Computed values

| crystal | symmetry | method | θ_D^el [K] |
|---|---|---|---|
| LiAg2Br3 | Cmmm, No. 65 | PBEsol | 173.8 |
| CsRbCd2Br6 | Fm-3m, No. 225 | r²SCAN | 179.6 |
| Hg2TeS | P-4m2, No. 115 | r²SCAN | 112.8 |
| BaSrSbVO6 | F-43m | PET-OMat-S (machine-learned potential) | 415.2 |